Task: estimate the r²SCAN result for tetragonal Au2GaSb [I-42d, tetragonal].
Answer: density of states within about 0.2 eV of the Fermi level 0.382 states/eV per atom

Task: estimate the HSE result for the (1 1 0) surface of monoclinic N3Ti2Zr2 [C2/m, monoclinic] (9.0 Å thick).
Answer: density of states within about 0.2 eV of the Fermi level 0.351 states/eV per atom

Q: What does GGA-PBEsol give for the (0 0 1) surface of orthorhombic NbNi2 [Cmcm, orthorhombic] (11.0 Å thick)?
A: The density of states within about 0.2 eV of the Fermi level is 0.653 states/eV per atom.

Task: estimate the GGA-PBEsol result for the (1 0 0) surface of monoclinic SbSc5Se5 [C2/m, monoclinic] (11.5 Å thick).
Answer: density of states within about 0.2 eV of the Fermi level 0.503 states/eV per atom

Q: What does r²SCAN give for a (100) slab of iridium(IV) oxide (IrO2) (ca. 9 Å thick)?
A: The density of states within about 0.2 eV of the Fermi level is 0.691 states/eV per atom.

Q: What does LDA give for a (001) film of ScAs (about 14 Å thick, with Lu for the outermost Sc)?
A: The density of states within about 0.2 eV of the Fermi level is 0.143 states/eV per atom.

Task: estimate the HSE result for the (1 1 0) surface of tetragonal LaSc5Zn4 [P4/mmm, tetragonal] (9.4 Å thick).
Answer: density of states within about 0.2 eV of the Fermi level 0.837 states/eV per atom

Task: estimate the r²SCAN+rVV10+SOC result for the (010) surface of VWMo2Si8 [Cmm2] (7.8 Å film).
Answer: density of states within about 0.2 eV of the Fermi level 0.524 states/eV per atom

Task: estimate the SCAN+rVV10 result for rhombohedral Al2AsP [R-3m, rhombohedral].
Answer: density of states within about 0.2 eV of the Fermi level 0.282 states/eV per atom

Task: estimate the HSE03 result for MgIrGe [P4/nmm].
Answer: density of states within about 0.2 eV of the Fermi level 0.361 states/eV per atom

Q: What does SOGGA give for tetragonal CuMgSe4Zn2 [I-42m, tetragonal]?
A: The density of states within about 0.2 eV of the Fermi level is 0.631 states/eV per atom.

Task: estimate the GGA-PBEsol result for Mg3Gd2Ni2 [Cmmm].
Answer: density of states within about 0.2 eV of the Fermi level 0.663 states/eV per atom, spin polarisation near the Fermi level 2.07 % and largest spin moment on one atom 6.997 μB

Q: What does r²SCAN give for tetragonal Ag4Cu [P4/nmm, tetragonal]?
A: The density of states within about 0.2 eV of the Fermi level is 0.272 states/eV per atom.

Task: estimate the GGA-PBEsol result for the (11-20) surface of hexagonal CuPY [P-6m2, hexagonal] (11.7 Å thick) (remark: doubtful).
Answer: density of states within about 0.2 eV of the Fermi level 0.599 states/eV per atom

Task: estimate the optB86b-vdW result for a (100) slab of Pd4Si4Sr (~8 Å thick, indexed on the ordered crystal's axes).
Answer: density of states within about 0.2 eV of the Fermi level 0.293 states/eV per atom

Task: estimate the HSE result for the (010) surface of Nb2CuSi2 [Immm] (12.9 Å film).
Answer: density of states within about 0.2 eV of the Fermi level 0.428 states/eV per atom